harmonic phonons (r2SCAN+U, with PBEsol+U's Born charges) run on NiAl3V4O16 (space group P-1) finished: minimum Γ-point optical phonon frequency using r2SCAN with a Hubbard U correction (imaginary modes negative) = 134 cm⁻¹, r2SCAN+U maximum zone-center phonon frequency without the nonanalytic correction = 1022 cm⁻¹, min ωph(q) over cell-doubling q (r2SCAN+U, < 0 if imaginary) = 82 cm⁻¹, largest imaginary phonon frequency (r2SCAN+U, reported as negative, 0 if none) = 0 cm⁻¹, highest r2SCAN+U phonon frequency = 1033 cm⁻¹, mean phonon wavenumber at the r²SCAN+U level = 449 cm⁻¹